interstitial B at the Σ5 (310)[001] symmetric tilt grain boundary in bcc Mo, 52-site bicrystal (narrowest width 5.2 Å, GBs 13 Å apart) with one B per 0.31 nm² of GB, stretched normal to the GB plane at 0 K with the lateral cell vectors frozen, strain defined with respect to the clean GB cell's length
functional: r2SCAN meta-GGA
distance between the Mo-Mo neighbours that the load stretches most (at the highest stress): 3.96 Å
radius of the largest void, to the nearest nucleus (at the highest stress): 2.5 Å
largest lateral slip between neighbouring atoms (at the highest stress): 0.7 Å